First-principles data

rSCAN run on CSi3 (space group P3m1) finished: density of states within about 0.2 eV of the Fermi level = 0.168 states/eV per atom, mean Fermi velocity = 4.854 10⁵ m/s
DFT (PBE) run on LiZrNbAg (space group Pmm2), ε_biax = -1% in the (100) plane finished: density of states within about 0.2 eV of the Fermi level = 0.933 states/eV per atom, mean in-plane stress, positive in tension = -1.522 GPa
r2SCAN meta-GGA run on CuAl2CGe (space group P3m1) finished: density of states within about 0.2 eV of the Fermi level = 0.236 states/eV per atom
optB88-vdW run on RuSi2 (space group Fm-3m) finished: density of states within about 0.2 eV of the Fermi level = 0.793 states/eV per atom, mean Fermi velocity = 5.152 10⁵ m/s
DFT (PBE) run on BaPd2As2 (space group C2/m), in the BaNi2As2 lattice finished: density of states within about 0.2 eV of the Fermi level = 0.734 states/eV per atom
LAK run on MoRuSe2Te2 (space group P2/m) finished: density of states within about 0.2 eV of the Fermi level = 0.391 states/eV per atom
DFT-LDA run on MoPt (space group P-6m2), under an applied pressure of 8 GPa finished: density of states within about 0.2 eV of the Fermi level = 0.719 states/eV per atom, mean Fermi velocity = 5.972 10⁵ m/s
DFT (PBE) run on TiVC2 (space group R-3m) finished: density of states within about 0.2 eV of the Fermi level = 0.427 states/eV per atom, mean Fermi velocity = 3.982 10⁵ m/s